compound; system; functional; remark; result
gaseous Zn(iBu); name: isobutylzinc; CCSD(T)//ωB97X-D3(BJ); not checked against measurements; "vertical ionization energy 6.90 eV; IP_ad 6.73 eV; vertical electron affinity 0.74 eV; adiabatic electron affinity 0.82 eV; anion vertical electron detachment energy (VEDE) 0.93 eV"
gaseous AlH3; name: aluminium trihydride; B2GP-PLYP-D3(BJ)//ωB97X-D3(BJ); -; "vertical ionization energy 11.29 eV; IP_ad 10.32 eV"
gaseous FNO; name: nitrosyl fluoride; PBE0-D3(BJ)//ωB97X-D3(BJ); not checked against measurements; "vertical ionization energy 13.00 eV; adiabatic ionisation energy (cation relaxes to weakly associated fragments) 12.04 eV; vertical electron affinity 0.43 eV; adiabatic EA with a considerably stretched optimized anion 1.28 eV; VDE (anion optimizes to a highly stretched structure) 2.39 eV"
gaseous HNCO; name: isocyanic acid; CCSD(T)//ωB97X-D3(BJ); -; "vertical ionization energy 11.73 eV; IP_ad 11.55 eV"
gaseous GaH(NH3); name: amminehydridogallium; ωB97M-V//ωB97X-D3(BJ); not checked against measurements; "vertical ionization energy 7.34 eV; IP_ad 7.02 eV"
gaseous SiH2Me; name: dihydrido(methyl)silicon; ωB97M-V//ωB97X-D3(BJ); not checked against measurements; "vertical ionization energy 8.05 eV; IP_ad 7.20 eV; vertical electron affinity 0.62 eV; anion vertical electron detachment energy (VEDE) 1.66 eV"
gaseous PBr3; name: phosphorus tribromide; r2SCAN-D4//ωB97X-D3(BJ); this method's mean absolute error is over its lab check's limit; vertical ionization energy 9.59 eV
gaseous MoO3; name: molybdenum trioxide; CCSD(T)//ωB97X-D3(BJ); "not checked against measurements; spin-contaminated"; vertical ionization energy 11.51 eV
gaseous MoOCl4; name: tetrachlorooxomolybdenum; B2GP-PLYP-D3(BJ)//ωB97X-D3(BJ); not checked against measurements; "vertical ionization energy 10.93 eV; IP_ad 10.11 eV; vertical electron affinity 3.89 eV; adiabatic electron affinity 4.19 eV; anion vertical electron detachment energy (VEDE) 4.27 eV"
gaseous SnH(NMe2); name: (dimethylamido)hydridotin; B2GP-PLYP-D3(BJ)//ωB97X-D3(BJ); not checked against measurements; "vertical ionization energy 8.39 eV; IP_ad 7.77 eV; vertical electron affinity 0.32 eV; adiabatic electron affinity 0.52 eV; anion vertical electron detachment energy (VEDE) 0.71 eV"
gaseous AlCl3(AsH3); name: (arsine)trichloroaluminium; CCSD(T)//ωB97X-D3(BJ); not checked against measurements; "vertical ionization energy 11.14 eV; adiabatic electron affinity 0.87 eV; anion vertical electron detachment energy (VEDE) 2.30 eV"
gaseous BCl(NMe3); name: chloro(trimethylamine)boron; CCSD(T)//ωB97X-D3(BJ); not checked against measurements; "vertical ionization energy 6.82 eV; IP_ad 6.10 eV"
gaseous CBrI; name: bromoiodomethylene; PBE0-D3(BJ)//ωB97X-D3(BJ); -; "vertical ionization energy 8.97 eV; IP_ad 8.29 eV"
gaseous CHF2; name: difluoromethyl radical; r2SCAN-D4//ωB97X-D3(BJ); not checked against measurements; "vertical ionization energy 10.10 eV; anion vertical electron detachment energy (VEDE) 1.45 eV"
gaseous CHI2; name: diiodomethyl radical; B2GP-PLYP-D3(BJ)//ωB97X-D3(BJ); not checked against measurements; "vertical ionization energy 7.68 eV; vertical electron affinity 0.86 eV; adiabatic electron affinity 1.83 eV; anion vertical electron detachment energy (VEDE) 2.66 eV"
gaseous RhCl4; name: rhodium tetrachloride; CCSD(T)//ωB97X-D3(BJ); not checked against measurements; "vertical ionization energy 10.13 eV; IP_ad 9.76 eV; vertical electron affinity 4.12 eV; adiabatic electron affinity 4.75 eV; anion vertical electron detachment energy (VEDE) 5.12 eV"
gaseous GaHMe2; name: hydridodimethylgallium; PBE0-D3(BJ)//ωB97X-D3(BJ); -; vertical ionization energy 9.70 eV
gaseous ClNO; name: nitrosyl chloride; B2GP-PLYP-D3(BJ)//ωB97X-D3(BJ); not checked against measurements; "vertical ionization energy 11.32 eV; adiabatic ionisation energy (cation relaxes to weakly associated fragments) 10.47 eV; vertical electron affinity 1.12 eV; EA_ad (anion is a loosely bound fragment complex) 2.21 eV; anion vertical detachment energy (anion consists of loosely bound fragments) 3.46 eV"
gaseous NiO2; name: nickel dioxide; ωB97M-V//ωB97X-D3(BJ); "not checked against measurements; a ground state's spin is unsure"; vertical ionization energy 11.00 eV
gaseous GaCl(NMe2); name: chloro(dimethylamido)gallium; PBE0-D3(BJ)//ωB97X-D3(BJ); not checked against measurements; "vertical ionization energy 8.32 eV; IP_ad 7.24 eV; vertical electron affinity 1.63 eV; adiabatic electron affinity 2.28 eV; anion vertical electron detachment energy (VEDE) 2.81 eV"
gaseous Sb(OMe)2; name: dimethoxoantimony; CCSD(T)//ωB97X-D3(BJ); not checked against measurements; "vertical ionization energy 7.55 eV; IP_ad 6.95 eV; vertical electron affinity 0.95 eV; adiabatic electron affinity 1.22 eV; anion vertical electron detachment energy (VEDE) 1.33 eV"
gaseous GaH3(CO); name: carbonyltrihydridogallium; PBE0-D3(BJ)//ωB97X-D3(BJ); not checked against measurements; "vertical ionization energy 10.62 eV; IP_ad 9.66 eV; adiabatic electron affinity 0.73 eV; anion vertical electron detachment energy (VEDE) 1.66 eV"
gaseous RhMe2; name: dimethylrhodium; CCSD(T)//ωB97X-D3(BJ); not checked against measurements; "vertical ionization energy 8.07 eV; vertical electron affinity 1.00 eV; adiabatic electron affinity 1.09 eV; anion vertical electron detachment energy (VEDE) 1.06 eV"
gaseous GaMe3(NCMe); name: (acetonitrile)trimethylgallium; PBE0-D3(BJ)//ωB97X-D3(BJ); not checked against measurements; "vertical ionization energy 8.34 eV; IP_ad 7.39 eV; adiabatic electron affinity 0.27 eV; anion vertical electron detachment energy (VEDE) 1.81 eV"